DFT (r2SCAN) run on AlN (P63mc), substitutional V on the Al site at a pure-edge threading dislocation (b = a), Burgers vector 1/3⟨11-20⟩, line along [0001], glide plane (1-100), core structure: 4 ring, one defect per 10.0 Å of line finished: distance from V to its nearest atom (at the core, charge 0) = 2.11 Å, Löwdin charge of V (at the core, charge 0) = 1.33 e, Hirshfeld moment of V (at the core, charge 0) = 1.85 μB, distance of its best site from the core's centre (charge 0) = 0.3 Å, excess Voronoi volume of its best site in the clean core (charge 0) = 8.5 %